With DFT-PBEsol, we obtain for Cu substituting for Fe (Cu(Fe)) in a sheet of FeBr₂ (25% Cu doping) a vertical height h between the lowest and highest atoms of 3.032 Å, an average bond length at the dopant site (6 nearest neighbors) of 2.586 Å and a relative variation of the area per atom of 1.541 %.
With DFT-PBEsol, we obtain for a neutral Te monovacancy (V(Te)) (site 3 of 5) in a sheet of Bi₂Sb₂SeTe₅ (20-atom simulation cell) a vertical height h between the lowest and highest atoms of 7.440 Å, an average outward displacement of the defect's nearest neighbors of -0.144 Å and a maximum displacement of a host atom from its unrelaxed position of 0.308 Å.
Calculations on a neutral Hf-on-Zr antisite defect (Hf(Zr)) in a sheet of SnZrHfSe₆ (36-atom simulation cell) with DFT-PBEsol yield a vertical height h between the lowest and highest atoms of 3.168 Å, an average outward displacement of the defect's nearest neighbors of -0.018 Å and a maximum displacement of a host atom from its unrelaxed position of 0.019 Å.
Calculations on a neutral S monovacancy (V(S)) in a sheet of WS₂ (36-atom simulation cell) with DFT-PBE yield a vertical height h between the lowest and highest atoms of 3.263 Å, an average outward displacement of the defect's nearest neighbors of -0.021 Å and a maximum displacement of a host atom from its unrelaxed position of 0.095 Å.